Computed values

tetragonal KFeBr4 (space group I-4, No. 82)
functional: r2SCAN+U
mass per unit volume: 3.23 g/cm^3

Heusler Ru2ZrSn
functional: r²SCAN
mass per unit volume: 10.27 g/cm^3
energy above the lowest-energy combination of other phases: -192 meV atom⁻¹
cohesive energy E_c: 6.02 eV/atom

Sr3Lu2O2F8 (space group I4/mmm)
functional: r²SCAN
mass per unit volume: 6.07 g/cm^3
energy above the lowest-energy combination of other phases: 51 meV atom⁻¹
cohesive energy E_c: 5.94 eV/atom

TiTcSi (space group P-62m)
functional: r²SCAN
mass per unit volume: 6.79 g/cm^3
energy above the lowest-energy combination of other phases: 393 meV atom⁻¹
cohesive energy E_c: 5.71 eV/atom
total density of states (TDOS) at E_F: 0.83 per eV per atom

hexagonal La2IrSi3 (space group P6/mmm, No. 191)
functional: r²SCAN
mass per unit volume: 7.06 g/cm^3
energy above the lowest-energy combination of other phases: -48 meV atom⁻¹
cohesive energy E_c: 5.82 eV/atom
total density of states (TDOS) at E_F: 0.33 per eV per atom

AgHgSBr (space group P2/m)
functional: r2SCAN+rVV10
mass per unit volume: 6.84 g/cm^3
energy above the lowest-energy combination of other phases: -23 meV atom⁻¹
cohesive energy E_c: 2.48 eV/atom
experiment: AgHgSBr (orthorhombic): density = 6.59 g/cm³ (X-ray density)

rhombohedral CaHfO3 (space group R3c, No. 161)
functional: r²SCAN
mass per unit volume: 6.81 g/cm^3
energy above the lowest-energy combination of other phases: 16 meV atom⁻¹
cohesive energy E_c: 7.03 eV/atom

cubic PtCd3Zn (space group P213, No. 198)
functional: r2SCAN+rVV10
mass per unit volume: 11.35 g/cm^3
energy above the lowest-energy combination of other phases: -4 meV atom⁻¹
cohesive energy E_c: 2.64 eV/atom
total density of states (TDOS) at E_F: 0.20 per eV per atom

monoclinic K3NaTh2O6 (space group C2/c, No. 15)
functional: r²SCAN
mass per unit volume: 5.45 g/cm^3
energy above the lowest-energy combination of other phases: 1 meV atom⁻¹
cohesive energy E_c: 5.53 eV/atom

hexagonal Ru2OsCu (space group P-6m2, No. 187)
functional: r²SCAN
mass per unit volume: 14.22 g/cm^3
energy above the lowest-energy combination of other phases: 45 meV atom⁻¹
cohesive energy E_c: 6.11 eV/atom
total density of states (TDOS) at E_F: 0.63 per eV per atom

BiFeO3 (space group P213)
functional: r2SCAN+U
mass per unit volume: 7.83 g/cm^3
energy above the lowest-energy combination of other phases: 132 meV atom⁻¹
experiment: BiFeO3 (perovskite, R3c): density = 8.331 g/cm³ (from unit-cell volume)

CrB-type VB
functional: r²SCAN
mass per unit volume: 5.72 g/cm^3
cohesive energy E_c: 6.35 eV/atom
total density of states (TDOS) at E_F: 0.28 per eV per atom
experiment: density = 5.6 g/cm³ (orthorhombic, theoretical density)

SrMnCoP2 (space group P4/nmm)
functional: r²SCAN
mass per unit volume: 4.86 g/cm^3
energy above the lowest-energy combination of other phases: 4 meV atom⁻¹
cohesive energy E_c: 4.21 eV/atom
total density of states (TDOS) at E_F: 0.24 per eV per atom

tetragonal FeCoAs (space group P4/nmm, No. 129)
functional: r²SCAN
mass per unit volume: 7.74 g/cm^3
energy above the lowest-energy combination of other phases: 170 meV atom⁻¹
cohesive energy E_c: 4.15 eV/atom
total density of states (TDOS) at E_F: 0.42 per eV per atom

orthorhombic RbMnScSe3 (space group Cmcm, No. 63)
functional: r2SCAN+rVV10
mass per unit volume: 4.42 g/cm^3
energy above the lowest-energy combination of other phases: 8 meV atom⁻¹
cohesive energy E_c: 4.34 eV/atom

cotunnite-type BaI2
functional: r2SCAN+rVV10
mass per unit volume: 5.19 g/cm^3
energy above the lowest-energy combination of other phases: -306 meV atom⁻¹
cohesive energy E_c: 3.81 eV/atom
experiment: density = 5.15 g/cm³ (C23), cohesive energy = 3.55 eV per atom (heats of formation)